Relaxed structures from a DFT study of the etch step (*Si)SiCl3 + H2O(g) → *SiH + SiCl3(OH)(g) (H2O breaking the last Si-Si back bond; once the site has reacted with 2 Cl2) on Si(100)-(2×1), with one Cl on each dimer atom

They can include metastable forms, forms that only their symmetry keeps from distorting, and reference structures, such as a clean host or a free molecule. Many lattices were held, and may come from another functional. Learned potentials proposed many of the starting structures, and made any amorphous part.

A slab (12 Cl, 18 H, 1 O and 56 Si atoms), relaxed in r2SCAN+rVV10 with the first 32 atoms held:
87
Lattice="10.8715 0 0 0 10.8715 0 0 0 27.5" pbc="T T F"
H 0.805 0.805 6.004
H 6.24 0.804 6
H 1.913 1.913 6.004
H 7.35 1.914 6
H 3.523 3.523 6.004
H 8.958 3.522 6
H 4.63 4.63 6.004
H 10.068 4.632 6
H 0.804 6.24 6
H 6.241 6.241 6.004
H 1.914 7.35 6
H 7.348 7.348 6.004
H 3.522 8.958 6
H 8.959 8.959 6.004
H 4.632 10.068 6
H 10.066 10.066 6.004
Si 0 0 6.927
Si 5.436 0 6.927
Si 2.718 2.718 6.927
Si 8.154 2.718 6.927
Si 0 5.436 6.927
Si 5.436 5.436 6.927
Si 2.718 8.154 6.927
Si 8.154 8.154 6.927
Si 4.077 1.359 8.286
Si 9.513 1.359 8.286
Si 1.359 4.077 8.286
Si 6.795 4.077 8.286
Si 4.077 6.795 8.286
Si 9.513 6.795 8.286
Si 1.359 9.513 8.286
Si 6.795 9.513 8.286
Si 8.134 0.018 9.641
Si 10.866 2.726 9.637
Si 2.701 5.45 9.638
Si 8.159 5.418 9.619
Si 0.028 8.122 9.639
Si 5.419 8.173 9.632
Si 2.728 0.018 9.667
Si 5.451 2.694 9.65
Si 4.08 4.088 10.937
Si 6.805 6.8 10.916
Si 9.528 9.515 10.911
Si 1.383 1.432 11.009
Si 9.466 4.031 11.003
Si 4.084 9.519 11.043
Si 6.786 1.345 11.077
Si 1.359 6.768 11.067
Si 5.462 5.428 12.236
Si 8.161 8.163 12.236
Si 0.011 10.869 12.244
Si 2.742 2.844 12.389
Si 10.791 5.381 12.366
Si 2.748 8.151 12.418
Si 8.164 2.68 12.467
Si 5.434 10.853 12.472
Si 9.527 1.193 13.746
Si 4.012 1.402 13.738
Si 6.762 4.136 13.7
Si 4.219 6.797 13.656
Si 9.45 6.812 13.662
Si 6.887 9.448 13.745
Si 1.333 9.549 13.671
Si 1.144 3.972 13.786
H 3.476 5.887 14.543
Si 2.22 0.449 14.941
Si 7.683 5.92 14.93
Si 5.994 7.646 14.912
Si 10.455 8.552 14.858
Si 0.426 2.064 14.96
Si 5.353 2.818 15.035
Si 8.736 10.219 14.966
Cl 1.37 5.274 15.39
Cl 6.575 1.676 16.215
Cl 4.232 3.935 16.332
Cl 0.143 8.071 16.773
Cl 10.822 2.506 16.906
Cl 8.195 5.411 16.855
Cl 5.516 8.172 16.869
Cl 2.751 10.83 16.865
Cl 8.542 10.372 17.014
H 3.788 6.907 17.629
O 2.978 6.412 17.822
Cl 0.677 5.349 19.257
Si 2.39 6.418 19.323
Cl 2.006 8.307 19.958
Cl 3.684 5.565 20.63

A slab (12 Cl, 18 H, 1 O and 56 Si atoms), relaxed in r2SCAN+rVV10 with the first 32 atoms held:
87
Lattice="10.8715 0 0 0 10.8715 0 0 0 27.5" pbc="T T F"
H 0.805 0.805 6.004
H 6.24 0.804 6
H 1.913 1.913 6.004
H 7.35 1.914 6
H 3.523 3.523 6.004
H 8.958 3.522 6
H 4.63 4.63 6.004
H 10.068 4.632 6
H 0.804 6.24 6
H 6.241 6.241 6.004
H 1.914 7.35 6
H 7.348 7.348 6.004
H 3.522 8.958 6
H 8.959 8.959 6.004
H 4.632 10.068 6
H 10.066 10.066 6.004
Si 0 0 6.927
Si 5.436 0 6.927
Si 2.718 2.718 6.927
Si 8.154 2.718 6.927
Si 0 5.436 6.927
Si 5.436 5.436 6.927
Si 2.718 8.154 6.927
Si 8.154 8.154 6.927
Si 4.077 1.359 8.286
Si 9.513 1.359 8.286
Si 1.359 4.077 8.286
Si 6.795 4.077 8.286
Si 4.077 6.795 8.286
Si 9.513 6.795 8.286
Si 1.359 9.513 8.286
Si 6.795 9.513 8.286
Si 8.146 0.021 9.632
Si 10.859 2.721 9.623
Si 8.095 5.45 9.628
Si 2.713 5.461 9.645
Si 0.063 8.12 9.64
Si 5.409 8.152 9.64
Si 5.453 2.719 9.653
Si 2.745 10.846 9.67
Si 9.412 4.036 10.931
Si 9.569 9.528 10.881
Si 6.781 1.345 11.048
Si 1.398 1.409 10.96
Si 4.119 4.146 10.965
Si 6.733 6.8 11.006
Si 1.413 6.794 11.098
Si 4.061 9.427 11.083
Si 10.752 5.4 12.22
Si 8.185 8.197 12.18
Si 0.064 10.859 12.237
Si 2.786 2.804 12.292
Si 8.14 2.704 12.431
Si 5.448 10.794 12.389
Si 5.375 5.468 12.459
Si 2.79 8.09 12.633
Si 1.158 3.987 13.543
Si 4.028 1.308 13.623
Si 9.578 1.273 13.649
Si 9.47 6.835 13.567
Si 6.968 9.515 13.671
Si 6.775 4.124 13.763
Si 1.335 9.566 13.767
Si 4.251 6.811 14.141
Si 10.38 8.586 14.845
Si 2.204 0.552 14.933
Si 0.455 2.194 14.856
Si 5.316 2.703 14.946
Cl 1.333 5.589 14.905
Si 7.801 5.912 14.912
Si 8.783 10.364 14.907
Si 6.255 7.762 14.991
Cl 3.638 3.58 15.807
Cl 6.302 1.771 16.453
Si 3.631 6.332 16.492
Cl 8.558 5.336 16.731
Cl 0.062 2.822 16.764
Cl 10.724 8.051 16.796
Cl 3.214 8.322 16.797
Cl 6.417 8.662 16.848
Cl 8.844 0 16.904
Cl 2.671 0.462 16.927
Cl 5.373 5.746 17.434
Cl 2.265 5.527 17.85
H 3.489 3.467 18.759
O 4.05 2.743 19.06
H 4.695 3.17 19.633

A slab (12 Cl, 18 H, 1 O and 56 Si atoms), relaxed in r2SCAN+rVV10 with the first 32 atoms held:
87
Lattice="10.8715 0 0 0 10.8715 0 0 0 27.5" pbc="T T F"
H 0.805 0.805 6.004
H 6.24 0.804 6
H 1.913 1.913 6.004
H 7.35 1.914 6
H 3.523 3.523 6.004
H 8.958 3.522 6
H 4.63 4.63 6.004
H 10.068 4.632 6
H 0.804 6.24 6
H 6.241 6.241 6.004
H 1.914 7.35 6
H 7.348 7.348 6.004
H 3.522 8.958 6
H 8.959 8.959 6.004
H 4.632 10.068 6
H 10.066 10.066 6.004
Si 0 0 6.927
Si 5.436 0 6.927
Si 2.718 2.718 6.927
Si 8.154 2.718 6.927
Si 0 5.436 6.927
Si 5.436 5.436 6.927
Si 2.718 8.154 6.927
Si 8.154 8.154 6.927
Si 4.077 1.359 8.286
Si 9.513 1.359 8.286
Si 1.359 4.077 8.286
Si 6.795 4.077 8.286
Si 4.077 6.795 8.286
Si 9.513 6.795 8.286
Si 1.359 9.513 8.286
Si 6.795 9.513 8.286
Si 8.144 0.021 9.63
Si 10.859 2.722 9.622
Si 2.715 5.461 9.645
Si 8.093 5.451 9.629
Si 0.064 8.12 9.64
Si 5.41 8.15 9.642
Si 5.453 2.72 9.654
Si 2.746 10.846 9.67
Si 9.411 4.036 10.93
Si 9.568 9.529 10.878
Si 6.778 1.342 11.047
Si 1.4 1.412 10.958
Si 4.122 4.148 10.968
Si 6.732 6.8 11.013
Si 1.417 6.795 11.097
Si 4.063 9.426 11.085
Si 10.755 5.401 12.214
Si 8.189 8.199 12.181
Si 0.063 10.863 12.23
Si 2.788 2.805 12.291
Si 8.136 2.702 12.427
Si 5.447 10.794 12.393
Si 5.373 5.468 12.469
Si 2.794 8.091 12.636
Si 1.159 3.989 13.536
Si 4.028 1.311 13.627
Si 9.576 1.273 13.642
Si 9.479 6.836 13.562
Si 6.971 9.518 13.675
Si 6.774 4.115 13.767
Si 1.334 9.57 13.756
Si 4.249 6.813 14.158
Si 0.448 2.202 14.848
Si 10.387 8.587 14.843
Si 2.192 0.559 14.923
Cl 1.346 5.584 14.897
Si 7.815 5.901 14.901
Si 8.79 10.366 14.906
Si 5.311 2.701 14.958
Si 6.273 7.747 14.981
Cl 3.646 3.571 15.847
Cl 6.296 1.759 16.463
Si 3.657 6.354 16.524
Cl 8.574 5.349 16.725
Cl 0.06 2.838 16.753
Cl 10.765 8.065 16.791
Cl 3.299 8.363 16.834
Cl 8.861 0.016 16.897
Cl 2.633 0.462 16.925
Cl 6.528 8.605 16.859
Cl 5.394 5.735 17.443
Cl 2.273 5.572 17.843
H 5.142 10.229 18.289
O 5.123 10.796 19.068
H 4.812 10.217 19.77

A slab (12 Cl, 18 H, 1 O and 56 Si atoms), relaxed in r2SCAN+rVV10 with the first 32 atoms held:
87
Lattice="10.8715 0 0 0 10.8715 0 0 0 27.5" pbc="T T F"
H 0.805 0.805 6.004
H 6.24 0.804 6
H 1.913 1.913 6.004
H 7.35 1.914 6
H 3.523 3.523 6.004
H 8.958 3.522 6
H 4.63 4.63 6.004
H 10.068 4.632 6
H 0.804 6.24 6
H 6.241 6.241 6.004
H 1.914 7.35 6
H 7.348 7.348 6.004
H 3.522 8.958 6
H 8.959 8.959 6.004
H 4.632 10.068 6
H 10.066 10.066 6.004
Si 0 0 6.927
Si 5.436 0 6.927
Si 2.718 2.718 6.927
Si 8.154 2.718 6.927
Si 0 5.436 6.927
Si 5.436 5.436 6.927
Si 2.718 8.154 6.927
Si 8.154 8.154 6.927
Si 4.077 1.359 8.286
Si 9.513 1.359 8.286
Si 1.359 4.077 8.286
Si 6.795 4.077 8.286
Si 4.077 6.795 8.286
Si 9.513 6.795 8.286
Si 1.359 9.513 8.286
Si 6.795 9.513 8.286
Si 8.141 0.019 9.625
Si 10.865 2.72 9.624
Si 2.718 5.457 9.646
Si 8.089 5.453 9.628
Si 0.068 8.119 9.641
Si 5.406 8.158 9.641
Si 5.449 2.721 9.654
Si 2.743 10.846 9.672
Si 9.41 4.036 10.92
Si 9.566 9.529 10.871
Si 6.765 1.328 11.04
Si 1.415 1.419 10.969
Si 4.118 4.144 10.977
Si 6.732 6.814 11.009
Si 1.427 6.795 11.098
Si 4.06 9.433 11.09
Si 0.053 0 12.217
Si 10.763 5.397 12.199
Si 8.193 8.201 12.181
Si 2.822 2.784 12.328
Si 8.126 2.691 12.399
Si 5.443 10.787 12.411
Si 5.358 5.497 12.463
Si 2.799 8.095 12.651
Si 1.168 3.988 13.517
Si 9.497 6.834 13.545
Si 9.555 1.27 13.63
Si 4.055 1.283 13.715
Si 6.771 4.126 13.707
Si 6.949 9.486 13.686
Si 1.32 9.58 13.74
Si 4.265 6.827 14.212
Si 0.418 2.217 14.828
Si 10.384 8.591 14.837
Si 2.146 0.569 14.929
Cl 1.362 5.595 14.866
Si 7.851 5.852 14.861
Si 8.766 10.353 14.88
Si 5.324 2.779 14.968
Si 6.342 7.688 15.007
O 5.136 10.498 15.633
Cl 3.598 3.571 15.822
H 4.609 9.844 16.122
H 5.679 0.052 16.312
Cl 6.446 2.214 16.595
Si 3.675 6.306 16.591
Cl 0.016 2.852 16.731
Cl 8.6 5.299 16.688
Cl 10.787 8.089 16.787
Cl 8.735 0.022 16.874
Cl 6.741 8.323 16.947
Cl 2.391 0.403 16.973
Cl 3.386 8.31 17.077
Cl 5.369 5.595 17.511
Cl 2.216 5.538 17.838

A slab (12 Cl, 18 H, 1 O and 56 Si atoms), relaxed in r2SCAN+rVV10 with the first 32 atoms held:
87
Lattice="10.8715 0 0 0 10.8715 0 0 0 27.5" pbc="T T F"
H 0.805 0.805 6.004
H 6.24 0.804 6
H 1.913 1.913 6.004
H 7.35 1.914 6
H 3.523 3.523 6.004
H 8.958 3.522 6
H 4.63 4.63 6.004
H 10.068 4.632 6
H 0.804 6.24 6
H 6.241 6.241 6.004
H 1.914 7.35 6
H 7.348 7.348 6.004
H 3.522 8.958 6
H 8.959 8.959 6.004
H 4.632 10.068 6
H 10.066 10.066 6.004
Si 0 0 6.927
Si 5.436 0 6.927
Si 2.718 2.718 6.927
Si 8.154 2.718 6.927
Si 0 5.436 6.927
Si 5.436 5.436 6.927
Si 2.718 8.154 6.927
Si 8.154 8.154 6.927
Si 4.077 1.359 8.286
Si 9.513 1.359 8.286
Si 1.359 4.077 8.286
Si 6.795 4.077 8.286
Si 4.077 6.795 8.286
Si 9.513 6.795 8.286
Si 1.359 9.513 8.286
Si 6.795 9.513 8.286
Si 8.144 0.02 9.62
Si 10.852 2.726 9.618
Si 2.72 5.458 9.645
Si 8.083 5.457 9.637
Si 0.076 8.113 9.645
Si 5.406 8.149 9.644
Si 5.452 2.73 9.662
Si 2.746 10.842 9.66
Si 1.396 1.403 10.937
Si 9.408 4.043 10.93
Si 9.567 9.527 10.861
Si 6.789 1.344 11.037
Si 4.126 4.167 10.989
Si 6.705 6.794 11.035
Si 1.443 6.793 11.108
Si 4.053 9.425 11.077
Si 10.783 5.382 12.209
Si 8.194 8.193 12.159
Si 0.049 10.87 12.215
Si 2.784 2.787 12.264
Si 8.131 2.71 12.424
Si 5.455 10.786 12.362
Si 5.333 5.499 12.545
Si 2.829 8.085 12.66
Si 1.195 3.976 13.535
Si 9.474 6.802 13.527
Si 4.035 1.299 13.586
Si 9.602 1.311 13.64
Si 6.988 9.532 13.644
Si 1.306 9.542 13.72
Si 6.737 4.085 13.766
Si 4.272 6.89 14.315
Si 2.2 0.52 14.848
Cl 1.543 5.595 14.806
Si 10.311 8.594 14.783
Si 0.492 2.202 14.869
Si 7.833 5.837 14.864
Si 6.372 7.735 14.947
Si 8.778 10.412 14.872
Si 5.263 2.679 14.97
Cl 3.613 3.491 15.893
O 2.459 8.084 16.229
Cl 6.274 1.666 16.42
Cl 8.652 5.219 16.643
H 1.54 7.904 16.562
H 2.688 8.965 16.608
Cl 2.737 0.184 16.84
Cl 0.193 2.793 16.806
Cl 10.492 8.04 16.804
Cl 6.78 8.511 16.821
Cl 8.909 0.081 16.863
Si 3.77 6.721 16.906
Cl 5.475 5.53 17.351
Cl 2.272 5.642 17.842
Cl 4.146 8.163 18.392

A slab (12 Cl, 18 H, 1 O and 56 Si atoms), relaxed in r2SCAN+rVV10 with the first 32 atoms held:
87
Lattice="10.8715 0 0 0 10.8715 0 0 0 27.5" pbc="T T F"
H 0.805 0.805 6.004
H 6.24 0.804 6
H 1.913 1.913 6.004
H 7.35 1.914 6
H 3.523 3.523 6.004
H 8.958 3.522 6
H 4.63 4.63 6.004
H 10.068 4.632 6
H 0.804 6.24 6
H 6.241 6.241 6.004
H 1.914 7.35 6
H 7.348 7.348 6.004
H 3.522 8.958 6
H 8.959 8.959 6.004
H 4.632 10.068 6
H 10.066 10.066 6.004
Si 0 0 6.927
Si 5.436 0 6.927
Si 2.718 2.718 6.927
Si 8.154 2.718 6.927
Si 0 5.436 6.927
Si 5.436 5.436 6.927
Si 2.718 8.154 6.927
Si 8.154 8.154 6.927
Si 4.077 1.359 8.286
Si 9.513 1.359 8.286
Si 1.359 4.077 8.286
Si 6.795 4.077 8.286
Si 4.077 6.795 8.286
Si 9.513 6.795 8.286
Si 1.359 9.513 8.286
Si 6.795 9.513 8.286
Si 8.134 0.018 9.637
Si 5.45 2.701 9.647
Si 10.863 2.728 9.64
Si 8.154 5.421 9.626
Si 2.698 5.451 9.639
Si 0.033 8.12 9.638
Si 5.42 8.169 9.633
Si 2.731 0.013 9.667
Si 4.1 4.11 10.937
Si 6.781 6.781 10.929
Si 9.53 9.513 10.903
Si 1.381 1.429 11.005
Si 9.468 4.034 11.012
Si 4.069 9.498 11.044
Si 6.786 1.348 11.065
Si 1.372 6.784 11.074
Si 8.158 8.158 12.218
Si 0.012 10.861 12.243
Si 5.395 5.486 12.293
Si 2.771 2.836 12.366
Si 10.803 5.391 12.369
Si 5.437 10.839 12.44
Si 8.15 2.683 12.466
Si 2.804 8.095 12.453
Si 1.342 9.515 13.647
Si 9.52 1.193 13.739
Si 4.014 1.371 13.714
Si 6.725 4.137 13.68
Si 9.431 6.805 13.662
Si 6.868 9.433 13.724
Si 1.188 3.964 13.751
Si 4.005 6.584 13.815
Si 5.884 7.584 14.73
Si 10.44 8.557 14.836
Si 2.209 0.429 14.905
Si 0.436 2.067 14.936
Si 7.626 5.928 14.891
Si 5.337 2.793 15.007
Si 8.714 10.212 14.952
Cl 1.279 5.294 15.435
Cl 6.594 1.699 16.201
Cl 4.123 3.771 16.371
H 2.724 6.237 16.5
Cl 0.113 8.095 16.791
Cl 5.523 8.214 16.797
Cl 2.756 10.819 16.846
Cl 10.83 2.488 16.901
Cl 8.09 5.475 16.858
H 4.011 7.268 16.994
Cl 8.515 10.358 17.012
O 3.142 6.743 17.263
Si 2.802 6.478 18.908
Cl 1.221 5.269 18.956
Cl 4.444 5.65 19.7
Cl 2.462 8.287 19.691

A slab (12 Cl, 18 H, 1 O and 56 Si atoms), relaxed in r2SCAN+rVV10 with the first 32 atoms held:
87
Lattice="10.8715 0 0 0 10.8715 0 0 0 27.5" pbc="T T F"
H 0.805 0.805 6.004
H 6.24 0.804 6
H 1.913 1.913 6.004
H 7.35 1.914 6
H 3.523 3.523 6.004
H 8.958 3.522 6
H 4.63 4.63 6.004
H 10.068 4.632 6
H 0.804 6.24 6
H 6.241 6.241 6.004
H 1.914 7.35 6
H 7.348 7.348 6.004
H 3.522 8.958 6
H 8.959 8.959 6.004
H 4.632 10.068 6
H 10.066 10.066 6.004
Si 0 0 6.927
Si 5.436 0 6.927
Si 2.718 2.718 6.927
Si 8.154 2.718 6.927
Si 0 5.436 6.927
Si 5.436 5.436 6.927
Si 2.718 8.154 6.927
Si 8.154 8.154 6.927
Si 4.077 1.359 8.286
Si 9.513 1.359 8.286
Si 1.359 4.077 8.286
Si 6.795 4.077 8.286
Si 4.077 6.795 8.286
Si 9.513 6.795 8.286
Si 1.359 9.513 8.286
Si 6.795 9.513 8.286
Si 8.134 0.019 9.641
Si 10.866 2.726 9.637
Si 8.159 5.418 9.619
Si 2.701 5.45 9.638
Si 0.028 8.122 9.639
Si 5.419 8.173 9.632
Si 2.728 0.018 9.667
Si 5.451 2.694 9.651
Si 4.08 4.088 10.937
Si 6.805 6.8 10.916
Si 9.529 9.515 10.911
Si 1.382 1.433 11.008
Si 9.466 4.031 11.003
Si 4.084 9.519 11.043
Si 6.786 1.345 11.077
Si 1.359 6.768 11.067
Si 5.462 5.428 12.236
Si 8.161 8.163 12.235
Si 0.011 10.87 12.244
Si 2.742 2.844 12.389
Si 10.791 5.381 12.366
Si 2.748 8.151 12.418
Si 8.164 2.68 12.467
Si 5.434 10.853 12.471
Si 9.527 1.194 13.746
Si 4.012 1.402 13.737
Si 6.763 4.136 13.7
Si 4.22 6.798 13.657
Si 9.45 6.812 13.66
Si 6.888 9.45 13.743
Si 1.332 9.55 13.67
Si 1.144 3.973 13.787
H 3.477 5.891 14.547
Si 2.219 0.448 14.94
Si 7.683 5.921 14.93
Si 5.996 7.648 14.91
Si 10.455 8.552 14.856
Si 0.427 2.065 14.961
Si 5.352 2.818 15.034
Si 8.737 10.22 14.965
Cl 1.372 5.275 15.39
Cl 6.573 1.674 16.213
Cl 4.232 3.934 16.332
Cl 0.141 8.069 16.771
Cl 10.824 2.509 16.907
Cl 8.193 5.41 16.854
Cl 5.523 8.18 16.868
Cl 2.752 10.827 16.864
Cl 8.545 10.374 17.013
H 3.802 6.918 17.614
O 2.993 6.427 17.821
Cl 0.704 5.39 19.294
Si 2.414 6.464 19.326
Cl 2.029 8.366 19.921
Cl 3.721 5.646 20.643

A slab (12 Cl, 18 H, 1 O and 56 Si atoms), relaxed in r2SCAN+rVV10 with the first 32 atoms held:
87
Lattice="10.8715 0 0 0 10.8715 0 0 0 27.5" pbc="T T F"
H 0.805 0.805 6.004
H 6.24 0.804 6
H 1.913 1.913 6.004
H 7.35 1.914 6
H 3.523 3.523 6.004
H 8.958 3.522 6
H 4.63 4.63 6.004
H 10.068 4.632 6
H 0.804 6.24 6
H 6.241 6.241 6.004
H 1.914 7.35 6
H 7.348 7.348 6.004
H 3.522 8.958 6
H 8.959 8.959 6.004
H 4.632 10.068 6
H 10.066 10.066 6.004
Si 0 0 6.927
Si 5.436 0 6.927
Si 2.718 2.718 6.927
Si 8.154 2.718 6.927
Si 0 5.436 6.927
Si 5.436 5.436 6.927
Si 2.718 8.154 6.927
Si 8.154 8.154 6.927
Si 4.077 1.359 8.286
Si 9.513 1.359 8.286
Si 1.359 4.077 8.286
Si 6.795 4.077 8.286
Si 4.077 6.795 8.286
Si 9.513 6.795 8.286
Si 1.359 9.513 8.286
Si 6.795 9.513 8.286
Si 8.146 0.021 9.631
Si 10.859 2.721 9.623
Si 2.713 5.461 9.645
Si 8.095 5.45 9.627
Si 0.063 8.119 9.64
Si 5.408 8.152 9.64
Si 5.453 2.719 9.653
Si 2.745 10.847 9.67
Si 9.412 4.036 10.93
Si 9.568 9.528 10.881
Si 6.781 1.344 11.048
Si 1.398 1.409 10.96
Si 4.12 4.146 10.965
Si 6.732 6.801 11.006
Si 1.414 6.794 11.098
Si 4.061 9.427 11.084
Si 10.751 5.4 12.219
Si 8.185 8.197 12.18
Si 0.064 10.86 12.236
Si 2.786 2.804 12.292
Si 8.139 2.704 12.429
Si 5.448 10.794 12.389
Si 5.375 5.468 12.459
Si 2.79 8.09 12.633
Si 1.158 3.987 13.543
Si 4.027 1.306 13.624
Si 9.578 1.273 13.647
Si 9.47 6.835 13.566
Si 6.968 9.515 13.672
Si 6.775 4.123 13.762
Si 1.334 9.567 13.765
Si 4.251 6.811 14.143
Si 10.38 8.586 14.844
Si 2.202 0.551 14.934
Si 0.455 2.195 14.855
Si 5.313 2.705 14.946
Cl 1.333 5.591 14.903
Si 7.801 5.911 14.911
Si 8.783 10.365 14.906
Si 6.257 7.76 14.991
Cl 3.636 3.58 15.808
Cl 6.304 1.779 16.457
Si 3.629 6.332 16.495
Cl 8.558 5.339 16.732
Cl 0.059 2.826 16.762
Cl 10.727 8.053 16.795
Cl 3.22 8.324 16.801
Cl 8.842 0 16.902
Cl 2.667 0.463 16.927
Cl 6.426 8.653 16.85
Cl 5.372 5.743 17.439
Cl 2.261 5.53 17.848
H 3.501 3.506 18.848
O 4.055 2.754 19.087
H 4.909 3.15 19.283

A slab (12 Cl, 18 H, 1 O and 56 Si atoms), relaxed in r2SCAN+rVV10 with the first 32 atoms held:
87
Lattice="10.8715 0 0 0 10.8715 0 0 0 27.5" pbc="T T F"
H 0.805 0.805 6.004
H 6.24 0.804 6
H 1.913 1.913 6.004
H 7.35 1.914 6
H 3.523 3.523 6.004
H 8.958 3.522 6
H 4.63 4.63 6.004
H 10.068 4.632 6
H 0.804 6.24 6
H 6.241 6.241 6.004
H 1.914 7.35 6
H 7.348 7.348 6.004
H 3.522 8.958 6
H 8.959 8.959 6.004
H 4.632 10.068 6
H 10.066 10.066 6.004
Si 0 0 6.927
Si 5.436 0 6.927
Si 2.718 2.718 6.927
Si 8.154 2.718 6.927
Si 0 5.436 6.927
Si 5.436 5.436 6.927
Si 2.718 8.154 6.927
Si 8.154 8.154 6.927
Si 4.077 1.359 8.286
Si 9.513 1.359 8.286
Si 1.359 4.077 8.286
Si 6.795 4.077 8.286
Si 4.077 6.795 8.286
Si 9.513 6.795 8.286
Si 1.359 9.513 8.286
Si 6.795 9.513 8.286
Si 8.144 0.022 9.63
Si 10.858 2.722 9.622
Si 2.715 5.461 9.646
Si 8.093 5.451 9.629
Si 0.064 8.12 9.639
Si 5.41 8.15 9.642
Si 5.453 2.72 9.654
Si 2.746 10.846 9.67
Si 9.41 4.036 10.93
Si 9.568 9.529 10.877
Si 6.778 1.343 11.047
Si 1.4 1.412 10.958
Si 4.122 4.147 10.969
Si 6.732 6.799 11.013
Si 1.417 6.795 11.097
Si 4.062 9.427 11.084
Si 10.754 5.401 12.213
Si 8.189 8.198 12.179
Si 0.062 10.863 12.229
Si 2.789 2.804 12.292
Si 8.135 2.703 12.427
Si 5.446 10.794 12.393
Si 5.373 5.467 12.471
Si 2.793 8.091 12.635
Si 1.159 3.989 13.535
Si 4.028 1.31 13.63
Si 9.575 1.273 13.641
Si 9.478 6.835 13.562
Si 6.971 9.518 13.673
Si 6.774 4.115 13.77
Si 1.333 9.57 13.756
Si 4.249 6.814 14.157
Si 0.446 2.203 14.846
Si 10.385 8.587 14.842
Si 2.189 0.559 14.924
Cl 1.346 5.584 14.895
Si 7.813 5.903 14.903
Si 8.789 10.366 14.906
Si 5.311 2.7 14.962
Si 6.272 7.749 14.981
Cl 3.646 3.571 15.85
Cl 6.291 1.754 16.467
Si 3.654 6.357 16.521
Cl 0.056 2.842 16.75
Cl 8.573 5.356 16.728
Cl 10.764 8.066 16.79
Cl 3.29 8.366 16.826
Cl 8.859 0.015 16.897
Cl 2.619 0.465 16.932
Cl 6.515 8.619 16.853
Cl 5.391 5.742 17.443
Cl 2.269 5.576 17.841
H 5.041 10.287 18.26
O 5.197 10.806 19.057
H 4.997 10.198 19.776
